Calculated properties

We ran r²SCAN+D4 on the (111) surface of α′-Ag3In in Pm-3m (9.8 Å film) and found that its density of states within about 0.2 eV of the Fermi level is 0.413 states/eV per atom.
We ran DFT-PBEsol on a (001)-cut slab of gold dioxide (with a thickness of about 7 Å) and found that its density of states within about 0.2 eV of the Fermi level is 1.079 states/eV per atom.
We ran DFT-PBEsol on Al4TaTi(010) surface in Amm2, orthorhombic (3.9 Å thick) and found that its density of states within about 0.2 eV of the Fermi level is 0.725 states/eV per atom.
When Al2NiCo(001) surface in P2_1, monoclinic (4.6 Å thick) is calculated with DFT-PBEsol, the density of states within about 0.2 eV of the Fermi level is 0.908 states/eV per atom.
We ran optB88-vdW on MoGeSi(001) surface in Cmcm, orthorhombic (9.3 Å thick) and found that its density of states within about 0.2 eV of the Fermi level is 0.579 states/eV per atom.
We ran DFT-r2SCAN on the (010) surface of TaW in Cmme (6.9 Å film) and found that its density of states within about 0.2 eV of the Fermi level is 0.925 states/eV per atom.
When a (0001)-cut slab of Co2Fe3 (roughly 8 Å in thickness, corresponding to a {111} face of the cubic parent) is calculated with DFT-PBE, the density of states within about 0.2 eV of the Fermi level is 0.868 states/eV per atom, the spin polarisation near the Fermi level is -60.35 % and the largest spin moment on one atom is 2.652 μB.
We ran PW91 on Al2CuNi(110) surface in P4/mmm, tetragonal (4.1 Å thick) (remark: doubtful) and found that its density of states within about 0.2 eV of the Fermi level is 0.365 states/eV per atom.
We ran DFT-PBE on a (010) film of TaMo (about 9 Å thick ({110} on the underlying cubic axes), with Ti for the outermost Ta) and found that its density of states within about 0.2 eV of the Fermi level is 1.190 states/eV per atom.
When Al3Ir(010) surface in C2/m, monoclinic (4.4 Å thick) is calculated with DFT (LDA), the density of states within about 0.2 eV of the Fermi level is 0.709 states/eV per atom.
When Ga3Lu in Pm-3m, cubic is calculated with DFT-PBEsol, the density of states within about 0.2 eV of the Fermi level is 0.384 states/eV per atom.
When silver(10-11) surface in R-3m, rhombohedral (4.9 Å thick) is calculated with DFT (LDA), the density of states within about 0.2 eV of the Fermi level is 0.307 states/eV per atom.
When half-Heusler NiMnAs(110) surface (4.0 Å thick) is calculated with DFT (LDA), the density of states within about 0.2 eV of the Fermi level is 0.650 states/eV per atom, the spin polarisation near the Fermi level is 39.74 % and the largest spin moment on one atom is 4.010 μB.
When molybdenum(111) surface in Im-3m, cubic (4.5 Å thick) is calculated with SCAN (remark: doubtful), the density of states within about 0.2 eV of the Fermi level is 0.599 states/eV per atom.
We ran LDA (VWN) on the (001) surface of ZrTi4N5 in I4/m (8.7 Å film) and found that its density of states within about 0.2 eV of the Fermi level is 0.471 states/eV per atom.
When NiRuSi4(100) surface in C2/m, monoclinic (18.8 Å thick) is calculated with DFT (LDA), the density of states within about 0.2 eV of the Fermi level is 0.343 states/eV per atom.
We ran revPBE on the (11-20) surface of WP in P-6m2 (9.6 Å film) and found that its density of states within about 0.2 eV of the Fermi level is 0.709 states/eV per atom.
We ran DFT-PBE on nickel monosilicide(010) surface in Pmmn, orthorhombic (9.8 Å thick) and found that its density of states within about 0.2 eV of the Fermi level is 0.359 states/eV per atom.
We ran DFT-r2SCAN on Mn2SiGe(100) surface in P2_1, monoclinic (9.2 Å thick) and found that its density of states within about 0.2 eV of the Fermi level is 0.527 states/eV per atom, its spin polarisation near the Fermi level is -23.50 % and its largest spin moment on one atom is 3.229 μB.
When RhThSi3 in I4mm, tetragonal is calculated with DFT-PBEsol, the density of states within about 0.2 eV of the Fermi level is 0.358 states/eV per atom.
We ran DFT-PBE on a (111) film of CuNi3 (about 8 Å thick) and found that its density of states within about 0.2 eV of the Fermi level is 1.300 states/eV per atom, its spin polarisation near the Fermi level is -67.34 % and its largest spin moment on one atom is 0.536 μB.
We ran DFT (LDA) on the (100) surface of Ni2InSb in Pmn21 (7.7 Å film) and found that its density of states within about 0.2 eV of the Fermi level is 0.545 states/eV per atom.
When MoHfSi(100) surface in Pnma, orthorhombic (10.4 Å thick) is calculated with DFT-PBEsol, the density of states within about 0.2 eV of the Fermi level is 0.648 states/eV per atom.
We ran DFT-PBEsol on the (001) surface of Ni3In2Bi2 in C2/m (10.2 Å film) and found that its density of states within about 0.2 eV of the Fermi level is 0.496 states/eV per atom.
When Al4Ni3(001) surface in C2/m, monoclinic (13.7 Å thick) is calculated with DFT-PBE, the density of states within about 0.2 eV of the Fermi level is 0.548 states/eV per atom.
When tetragonal diiron boride(101) surface in I4/mcm, tetragonal (8.0 Å thick) is calculated with DFT-PBEsol, the density of states within about 0.2 eV of the Fermi level is 0.794 states/eV per atom, the spin polarisation near the Fermi level is -28.76 % and the largest spin moment on one atom is 2.352 μB.
We ran DFT (LDA) on NiFeB2(010) surface in Pmc2_1, orthorhombic (3.9 Å thick) (remark: doubtful) and found that its density of states within about 0.2 eV of the Fermi level is 1.061 states/eV per atom.
We ran DFT-PBE on a (110)-cut slab of cobalt (around 8 angstroms thick, outermost cobalt swapped out for iridium) and found that its density of states within about 0.2 eV of the Fermi level is 1.400 states/eV per atom, its spin polarisation near the Fermi level is -34.72 % and its largest spin moment on one atom is 1.787 μB.
When a (0001) film of Pb (about 12 Å thick, with Cd for the outermost Pb) is calculated with DFT-PBEsol, the density of states within about 0.2 eV of the Fermi level is 0.443 states/eV per atom.
We ran WC on AlMoB MAB phase(001) surface (7.7 Å thick) and found that its density of states within about 0.2 eV of the Fermi level is 0.500 states/eV per atom.
When NiCu in P4/nmm is calculated with DFT-PBEsol, the density of states within about 0.2 eV of the Fermi level is 1.085 states/eV per atom, the mean Fermi velocity is 2.639 10⁵ m/s, the spin polarisation near the Fermi level is -52.79 % and the largest spin moment on one atom is 0.340 μB.
We ran DFT-PBEsol on a (100) film of Sn (about 12 Å thick, with Sb for the outermost Sn) (remark: doubtful: the k-mesh, or the interpolation on it, may be too coarse) and found that its density of states within about 0.2 eV of the Fermi level is 0.504 states/eV per atom.